Calculated properties

Ag$_{3}$S$_{3}$SeV (space group R3m, rhombohedral) was studied in DFT (PBEsol), where its θ$_{D}$ from the mean sound velocity equals 183.7 K.
AlB$_{2}$N$_{3}$ (space group Imm2, orthorhombic) (biaxially strained by +2% in the (010) plane) was studied in HSE06 hybrid DFT, where its calculated electronic band gap equals 4.6 eV.
Within HSE06 hybrid DFT, Mg4HgTe5 (space group R3m) is found to have an electron effective mass m* of 0.14 m₀.
CdHgTe$_{4}$Zn$_{2}$ (space group P3m1, trigonal) was studied in DFT (PBEsol), where its mean atomic volume equals 31 Å^3/atom.
Within DFT (PBEsol), Ga$_{2}$InSb$_{3}$ (space group C222, orthorhombic) is found to have a θ$_{D}$ from the mean sound velocity of 229.3 K.
Na2CdSTe (space group P3m1) (+3.38% shear strain between [1-100] and [0001]) was studied in HSE06 hybrid DFT, where its calculated electronic band gap equals 2.2 eV.
Within PET-OMAD-S (machine-learned potential), Ca$_{2}$CuPt$_{3}$ (space group R$\bar{3}$m, rhombohedral) (remark: without LO-TO splitting) is found to have an ω$_{max}$(Γ) of 242 cm^-1.
Within DFT (PBEsol), Mg4NbBiN6 (space group Cm) is found to have an ε(0) of 11.
FeCo2Pd (space group P4mm) was studied in r2SCAN meta-GGA (remark: doubtful: it relaxed to a cell whose proportions differ from the given one's by over 8%), where its magnetization M equals 1.8 Bohr magnetons per atom.
PdRuSi (space group F$\bar{4}$3m, cubic) was studied in SCAN, where its calculated electronic band gap equals 0.0 eV.
Within HSE06 hybrid DFT, Ge$_{2}$LaPdZn (space group I$\bar{4}$m2, tetragonal) (biaxially strained by -1% in the (110) plane) is found to have a mean atomic volume of 19 Å^3/atom.
Within DFT (PBEsol), Al$_{6}$BP$_{7}$ (space group R3m, rhombohedral) is found to have a hole effective mass (harmonic mean over directions) of 0.353 m₀, a Hill shear modulus of 47.19 GPa, a VRH-averaged elastic modulus E of 120.7 GPa, an elastic stiffness c11 of 154.1 GPa and an elastic stiffness c12 of 58.30 GPa.
Within SevenNet-0 (machine-learned potential), Co3PtN (space group Pm-3m) (+2% biaxial strain in the (001) plane, other dimensions held) (remark: without LO-TO splitting) is found to have an ω$_{max}$(Γ) of 337 cm^-1.
ordered In$_{0.8}$Al$_{0.2}$As (space group Imm2, orthorhombic) was studied in DFT (PBEsol), where its Hill shear modulus equals 28.74 GPa, its VRH-averaged elastic modulus E equals 74.08 GPa, its ν$_{H}$ equals 0.289, its theoretical Vickers hardness (H$_{v}$, empirical model) equals 4.340 GPa, its polycrystalline longitudinal sound velocity equals 4.275 km s⁻¹ and its speed of sound (shear waves, polycrystal) equals 2.330 km s⁻¹.
Se$_{2}$TeZn$_{3}$ (space group P3m1, trigonal) was studied in DFT (PBEsol), where its θ$_{D}$ from the mean sound velocity equals 254.4 K.
Within DFT-LDA, TaW (space group Cmme, orthorhombic) is found to have a mean atomic volume of 16 Å^3/atom.
Cs2AlCl5 (space group I4mm, #107) was studied in AM05, where its mean atomic volume equals 36 Å^3/atom.
Within PET-MAD-S 1.6 (machine-learned potential), HfO$_{8}$Sn$_{3}$ (space group C222, orthorhombic) is found to have a mean atomic volume of 14 Å^3/atom.
LaN (space group P6$_{3}$/mmc, hexagonal) (lattice fixed to that of YN) was studied in LAK, where its mean density of states in a window of roughly ±0.2 eV centred on E$_{F}$ equals 0.163 states/eV per atom and its average Fermi velocity equals 3.469 10⁵ m/s.
HfMg$_{2}$Zn$_{3}$ (space group P4/mmm, tetragonal) was studied in DFT (PBEsol), where its ρλ perpendicular to the c-axis equals 12.84 10⁻¹⁶ Ω m², its out-of-plane (c-axis) ρλ product equals 18.66 10⁻¹⁶ Ω m², its ν$_{H}$ equals 0.252, its polycrystalline longitudinal sound velocity equals 4.366 km s⁻¹, its speed of sound (shear waves, polycrystal) equals 2.514 km s⁻¹ and its θ$_{D}$ from the mean sound velocity equals 322.9 K.
Within DFT (PBEsol), ordered CaSe$_{0.25}$Te$_{0.75}$ (space group Cmmm, orthorhombic) is found to have an ε(0) of 13.
AlGaN$_{2}$Sc$_{4}$ (space group P$\bar{6}$m2, hexagonal) was studied in PET-OMat-S (machine-learned potential), where its compression modulus equals 97 GPa.
AsLaZr (space group P4/nmm, tetragonal) was studied in DFT (PBEsol), where its ΔH$_{f}$ equals -1.0 eV per atom.
C$_{2}$N$_{4}$Si (space group Pn$\bar{3}$m, cubic) was studied in PET-MAD-S 1.6+D3(BJ) (machine-learned potential), where its wavenumber of the lowest-lying optical phonon at the Brillouin zone centre (negative if imaginary) equals -78.09 cm^-1.